DFT results

HfZrO4 (Pc), F on O's site next to Ta on Hf's site, polar orthorhombic phase, Hf and Zr in alternate (001) planes, charge -1, spin 1/2, on the O site with 2 Hf and 2 Zr at a mean 2.19 Å, about C1 symmetry, nucleus: Zr with 6 O at 1.99 to 2.29 Å and 1 F at 2.33 Å, 3.88 Å from the atom with the most spin
functional: hybrid DFT (HSE06)
remark: this charge is never the stable one
net spin on the atom (in its Voronoi cell): 0.012 electrons
net s spin on the atom (in its PAW sphere): 0.002 electrons
net d spin on the atom (in its PAW sphere): 0.010 electrons

elemental silicon (Si), pair made of interstitial Cr and a substitutional Zn atom (Cr_{i}–Zn_{Si}), charge +1, spin 3/2, about C3v symmetry, nucleus: Si with 4 Si at 2.34 to 2.35 Å, 4.9 Å from the atom with the most spin, mean of 3 alike
functional: PBEsol on HSE06 geometries
remark: may be spin-contaminated
net spin on the atom (in its Voronoi cell): 0.018 electrons

aluminium nitride (AlN), pair made of a S dopant on a N site and a Hf dopant on an Al site (S_{N}–Hf_{Al}), charge +1, spin 1/2, about Cs symmetry, nucleus: Hf with 4 N at 2.03 to 2.40 Å and 1 S at 2.41 Å, part of the defect and with the most spin
functional: r²SCAN on HSE06 geometries
net spin on the atom (in its Voronoi cell): 0.499 electrons

monoclinic HfO2 (P21/c), Sr on Hf's site next to interstitial Li, charge 0, spin 1/2, about C1 symmetry, nucleus: Hf with 7 O at 2.02 to 2.70 Å and 1 Li at 2.57 Å, 2.7 Å from the atom with the most spin
functional: DD-PBE0 on HSE06 geometries
remark: this charge is never the stable one
net spin on the atom (in its Voronoi cell): -0.013 electrons

germanium (Ge), pair made of a substitutional N atom and a substitutional Ga atom (N_{Ge}–Ga_{Ge}), at the measured lattice, charge -1, spin 1/2, about C3v symmetry, nucleus: Ge with 4 Ge at 2.44 to 2.50 Å, 2.5 Å from the atom with the most spin, mean of 6 alike
functional: hybrid DFT (HSE06)
remark: the cell is far too small for this state; sensitive to the k-mesh
net spin on the atom (in its Voronoi cell): 0.021 electrons
net s spin on the atom (in its PAW sphere): 0.004 electrons
net p spin on the atom (in its PAW sphere): 0.004 electrons
net d spin on the atom (in its PAW sphere): 0.001 electrons

monoclinic ZrO2 (P21/c), La on Zr's site next to Nb on Zr's site, charge -1, spin 1/2, about C1 symmetry, nucleus: Nb with 7 O at 1.98 to 2.29 Å, part of the defect and with the most spin
functional: r²SCAN on HSE06 geometries
net spin on the atom (in its Voronoi cell): 0.714 electrons

alpha-quartz silicon dioxide (P3_221), pair made of a Zr dopant on a Si site and a P dopant on a Si site (Zr_{Si}–P_{Si}), charge 0, spin 1/2, about C1 symmetry, nucleus: Si with 4 O at 1.60 to 1.63 Å, 3.0 Å from the atom with the most spin
functional: PBEsol on HSE06 geometries
remark: this charge is never the stable one
net spin on the atom (in its Voronoi cell): 0.005 electrons

antiferrodistortive strontium titanium oxide, Ir dopant on a Ti site (Ir_{Ti}), charge +2, spin 3/2, about C1 symmetry, nucleus: Ir with 6 O at 1.89 to 1.92 Å, part of the defect and with the most spin
functional: r²SCAN on HSE06 geometries
remark: some of the distortion may be the host's own
net spin on the atom (in its Voronoi cell): 1.489 electrons